Computed values

reaction SiHCl3* → SiCl3* + H* on Si-terminated C54-TiSi2(111) precovered with 3.9 (Cp) per nm², 1.82 nm² cell
functional: harmonic transition-state theory on RPBE//rev-vdW-DF2
remark: the layer has a lower arrangement that the search missed; DFT didn't follow the whole path; the saddle is mainly another motion than the bond's breaking; may be too fast, as any rise to the separated fragments isn't counted
decadic logarithm of the reactive sticking coefficient at 300 °C in the absence of blocking by the layer: -26.2

non-crystalline In-Zn oxide of metal composition In:Zn = 1:5, O atom (bonded to 2 In and 2 Zn; 2.86 Å from the defect) at an O vacancy (charge 0; the missing O was bonded to 4 Zn; nearest metals Zn at 1.6 Å, Zn at 1.7 Å, Zn at 1.8 Å, Zn at 2.5 Å and In at 3.0 Å)
functional: HSE06 on r2SCAN geometries
remark: such values missed their lab check; a learned potential made the glass; it may ionize in a larger cell
electric quadrupole coupling constant C_Q of the O-17 nucleus: 2.88 MHz

gaseous RuF3(NH2), name: amidotrifluororuthenium
functional: G0W0@ωB97X-D3(BJ)//ωB97X-D3(BJ)
remark: not checked against measurements; a ground state's spin is unsure
binding energy of the occupied level numbered 25 from the HOMO, degenerate sets counted once: 28.4 eV
binding energy of the occupied level numbered 26 from the HOMO, degenerate sets counted once: 34.6 eV
binding energy of the occupied level numbered 27 from the HOMO, degenerate sets counted once: 35.5 eV
binding energy of the occupied level numbered 28 from the HOMO, degenerate sets counted once: 36.2 eV

MoHCp(CO)3 adsorbed on Mo(110) precovered with 9.1 NH per nm², 1.75 nm² cell
functional: optB88-vdW//rev-vdW-DF2
remark: the same calculation in rev-vdW-DF2 missed its lab check on clean surfaces; an adsorbed state may be short-lived; it may split as it lands; the layer has a lower arrangement that the search missed
adsorption energy E_ads (negative = bound): -3.96 eV
change in adsorption energy relative to the clean surface (positive = weaker binding): 1.28 eV